Computed values

formula & symmetry & case & functional & result & experiment \\
\hline
Ca$_3$AsSb & #221 & - & PBEsol & density 3.314 g/cm³; mean distance to the nearest neighbour 2.932 Å; lattice constant a 5.415 Å; mean distance from the Sb site to its 12 nearest neighbours 3.829 Å & - \\
PbTiO$_3$ & #38 & - & PBE & density 7.705 g/cm³; mean distance to the nearest neighbour 1.982 Å; lattice constant a 3.912 Å; lattice constant b 5.697 Å; lattice constant c 5.862 Å; shortest distance from Pb to another atom 2.414 Å & PbTiO3 (P4mm): density 7.9 g/cm³ (single crystal) \\
Pd$_4$Co$_2$Si$_3$ & #38 & spins alternating (010) planes & PBEsol & density 9.037 g/cm³; mean distance to the nearest neighbour 2.337 Å & - \\
RhCoAl$_4$ & #123 & - & PBEsol & density 4.793 g/cm³; mean distance to the nearest neighbour 2.461 Å; lattice constant a 4.153 Å; lattice constant c 5.419 Å; mean distance from the Rh site to its 10 nearest neighbours 2.548 Å & - \\
VCo$_2$Pb & #225 & - & PBE & density 10.87 g/cm³; mean distance to the nearest neighbour 2.652 Å; lattice constant a 6.124 Å; mean distance from the Pb site to its 8 nearest neighbours 2.652 Å & - \\
NiFe & #221 & - & PBEsol & density 8.522 g/cm³; mean distance to the nearest neighbour 2.438 Å; lattice constant a 2.815 Å; mean distance from the Ni site to its 8 nearest neighbours 2.438 Å & NiFe (tetrataenite, P4/mmm): density 8.28 g/cm³ \\
LaMnZn$_2$ & #123 & spins alternating (001) planes & PBEsol & density 7.326 g/cm³; mean distance to the nearest neighbour 2.768 Å & - \\
Cr3Ir & Pm-3n & -1.6% uniaxial strain along [110] & r2SCAN & density 11.90 g/cm³; mean distance to the nearest neighbour 2.358 Å; shortest distance from Cr to its first shell of neighbours 2.286 Å; longest distance from Cr to its first shell of neighbours 2.842 Å; mean transverse strain 0.560 % & - \\